HSE06 gives H interstitial near the polar-face interfaces of SiO2 on 4H-SiC, model 3 (depth 2.4 Å in the amorphous SiO2 from interface 2 with the C-face (000-1) 4H-SiC, bonds to 1 O when charged +1, to 1 O when charged -1) (remark: one site in one model; its rebonding leaves an atom further out short of a bond; involves a charge that breaks a bond of the interface's own; the H stays a proton, with its electrons on the stack's own atoms; this method missed its lab check) a C-13 Fermi contact hyperfine constant A_iso of the most spin-polarized atom, charge state 0 of 105.4 MHz. HSE06 predicts that carbon on the oxygen site with added hydrogen near the interface of a-HfO2 on a-In2O3 (distance from interface 1 into the amorphous In2O3: 6.4 Å) (remark: one site in one model; this method missed its lab check) has a C-13 Fermi contact hyperfine constant A_iso of the most spin-polarized atom, charge state +4 of -12.2 MHz. HSE06 gives carbon on the oxygen site with added hydrogen near the interface of a-SiO2 on a-InGaZnO4 (distance from interface 1 into the amorphous SiO2: 1.2 Å) (remark: one site in one model; its depth differs with its charge; this method missed its lab check) a C-13 Fermi contact hyperfine constant A_iso of the most spin-polarized atom, charge state +2 of 74.5 MHz.